DFT results

| Formula | Case | Theory | Result |
|---|---|---|---|
| the intermediate in the aqueous cleavage of the Ge-O bond of Ge(GeH3)3-OGeH3 (a cluster model of germanium's native oxide) by acid hydrolysis with H3O⁺ | 3 further explicit waters, etchant at 1 mol/L, associative path; at this point: adduct | B3LYP-D4/C-PCM | internuclear distance of the scissile Ge–O bond to the leaving group 2.416 Å |
| third activated complex of the reaction in which an aqueous HF2⁻ ion breaks the germanium–oxygen bond of the GeO2 model compound Ge(OH)F2-OGe(OH)3 | 3 further explicit waters, etchant at 1 mol/L, associative path; at this point: Ge-O breaks | B3LYP-D4/C-PCM | internuclear distance of the scissile Ge–O bond to the leaving group 1.809 Å; imaginary frequency (absolute value) 73 cm⁻¹ |